DFT results

C, free-standing 2D crystal by LDA → workfunction 4.6 eV
CdSnS3, free-standing 2D crystal, -0.75% biaxial strain in its plane by PBEsol (remark: doubtful) → workfunction 6.6 eV
ZnAl2S4, free-standing 2D crystal by PBE+D3(BJ) (remark: doubtful) → workfunction 6.6 eV
In2Te3, free-standing 2D crystal, +1.5% biaxial strain in its plane by PBE → workfunction 5.5 eV
WSe2, free-standing 2D crystal by LDA → workfunction 5.1 eV
NbTe2, sheet, +1.2% biaxial strain in its plane by rSCAN → workfunction 5.3 eV
Nb2Mo2S5Se3, free-standing 2D crystal, +3% biaxial strain in its plane by r2SCAN+rVV10 → workfunction 6.1 eV
Fe2AsCl, free-standing 2D crystal by PBE (remark: doubtful) → workfunction 5.2 eV
SnTiSe4, free-standing 2D crystal, on the lattice of SnGeSe4 by RPBE+SOC → workfunction 5.6 eV
HfTiS2Se2, free-standing 2D crystal by AM05 (remark: doubtful) → workfunction 5.4 eV
VSn2PtS8, free-standing 2D crystal by PBE → workfunction 5.9 eV
HfZrTe2Se2, free-standing 2D crystal by r2SCAN → workfunction 4.9 eV